DFT results

Crystal & Symmetry & Case & Theory & Remark & Substitution energy [eV] \\
\hline
intermetallic TiCr$_2$ & Fd-3m, #227 & Y on the Ti site, 1 in 8 & DFT (LDA) & doubtful: it includes the strain energy of another functional's geometry & 2.17 \\
FeSi-type PdAl & - & Cu on the Al site, 1 in 16 & PET-OMat-S (machine-learned potential) & - & 1.56 \\